antiperovskite InSc3N (Pm-3m) / DFT-PBE / shear modulus G: 82 GPa / elastic modulus (E): 195 GPa
MnCoIr2Si2 (P21/m) / DFT (r2SCAN) / shear modulus G: 70 GPa / elastic modulus (E): 183 GPa